With r²SCAN+U, we obtain for Ra2ScPuO6 (Fm-3m, cubic) an atomic volume of 15.7 Å3/atom.
With r²SCAN+rVV10, we obtain for Ca4MgSe5 (R-3m) a pressure coefficient of the band gap dE_g/dP of -42.6 meV/GPa, a theoretical volumetric deformation potential of the energy gap of 2.40 eV, a theoretical direct-gap volume deformation potential aV of 1.13 eV and a bulk modulus of 56.2 GPa.
Calculations on C15H8BrNS2 (P-1, triclinic) with r²SCAN+rVV10 yield an E above hull of 254 meV atom⁻¹, an atomization energy per atom of 5.36 eV/atom and a crystallographic density Dx of 1.82 g/cm^3.
Calculations on Rb3ScCr2S6 (C2/m, monoclinic) with r2SCAN yield an effective mass of electrons of 2.40 m₀.